First-principles data

r2SCAN ΔSCF on r2SCAN+rVV10 geometries run on H-covered Si(100)-p(2×1) with all dimers doubly occupied (one H per dimer Si), In atom (bonded to H and 3 Cl) of intact adsorbed InCl3, coverage 0.85 per nm² (remark: not checked against measurements; at best metastable, as a reacted form is lower) finished: initial-state component of the In 3d5/2 binding energy shift with respect to In coordinated by 3 Cl atoms in gaseous InCl3 = -0.92 eV